{"formula": "orthorhombic Pd4TaV", "sg": "No. 47", "xc": "DFT-r2SCAN", "resistivity times mean free path along worst axis [×10⁻¹⁶ Ω m²]": 27.4}
{"formula": "Hf2InAl", "sg": "P4/mmm", "xc": "DFT-r2SCAN", "resistivity times mean free path along worst axis [×10⁻¹⁶ Ω m²]": 13.4}
{"formula": "La2Mg3Ag", "sg": "Pmm2", "xc": "DFT-r2SCAN", "resistivity times mean free path along worst axis [×10⁻¹⁶ Ω m²]": 33.6}
{"formula": "tetragonal AuMg2Pd", "sg": "No. 123", "xc": "DFT-r2SCAN", "resistivity times mean free path along worst axis [×10⁻¹⁶ Ω m²]": 10.1}
{"formula": "monoclinic AgCu7", "sg": "No. 12", "xc": "DFT-r2SCAN", "resistivity times mean free path along worst axis [×10⁻¹⁶ Ω m²]": 8.16}
{"formula": "Mn2FeAl", "sg": "Imm2", "xc": "DFT-r2SCAN", "resistivity times mean free path along worst axis [×10⁻¹⁶ Ω m²]": 61.8}
{"formula": "tetragonal AlCa2Ge2", "sg": "No. 127", "xc": "DFT-r2SCAN", "resistivity times mean free path along worst axis [×10⁻¹⁶ Ω m²]": 22.0}
{"formula": "tetragonal AuCaPdSi2", "sg": "No. 119", "xc": "DFT-r2SCAN", "resistivity times mean free path along worst axis [×10⁻¹⁶ Ω m²]": 13.7}